DFT results

With r²SCAN+rVV10, we obtain for the etch step (*O)3SiF + H2O(g) → (*O)2SiF(OH) + *OH (H2O breaking the Si-O back bond; once the site has reacted with 1 HF) on bare α-quartz SiO2(0001), closed by siloxane bridges (1.44 nm² cell) a Si-O distance at the transition state (a bond that the reaction forms) of 1.77 Å, a O-H distance at the transition state (a bond that the reaction forms) of 1.27 Å, an oxygen–hydrogen separation in the transition state for the bond that breaks of 1.16 Å, a silicon–oxygen separation in the transition state for the bond that breaks of 1.92 Å and a ν_imag(TS) (lower bound) of 951 cm⁻¹.
With r²SCAN+rVV10, we obtain for the etch step (*Si)2(*SiI)SiI + H2O(g) → (*Si)2(*SiI)Si(OH) + HI(g) (H2O replacing I) on (2×1) Si(100) with one iodine atom chemisorbed on each atom of the surface dimers (lateral cell size: 1.18 nm²) (remark: includes the strain of a crowded layer) a Si-O distance at the transition state (a bond that the reaction forms) of 1.83 Å, a I-H distance at the transition state (a bond that the reaction forms) of 2.19 Å, an oxygen–hydrogen separation in the transition state for the bond that breaks of 1.03 Å and a silicon–iodine separation in the transition state for the bond that breaks of 3.14 Å.
With r²SCAN+rVV10, we obtain for the etch step (*N)(*O)2Si(OH) + H2O(g) + H2O(g) → (*O)2Si(OH)2 + *NH + H2O(g) (H2O breaking the Si-N back bond, with a second H2O as the proton's relay) on amorphous Si2N2O with NH2, OH and NH surface densities of 1.7, 3.4 and 3.4 nm⁻², respectively (reacting Si initially has nearest neighbors O at 1.62, 1.63 and 1.63 Å and N at 1.71 Å and loses its bond to the one at 1.71 Å, 1.18 nm² cell) (remark: one patch of a glass that a learned potential made; one site of one small amorphous model; the surface is metastable, as it has a lower form) a Si-O distance at the transition state (a bond that the reaction forms) of 1.78 Å, a O-H distance at the transition state (a bond that the reaction forms) of 1.32 Å, a N-H distance at the transition state (a bond that the reaction forms) of 1.46 Å, an O···H distance in the TS, shorter of the two bonds that break of 1.09 Å, an O-H distance at the TS (longer of the two bonds cleaved) of 1.12 Å and a silicon–nitrogen separation in the transition state for the bond that breaks of 1.98 Å.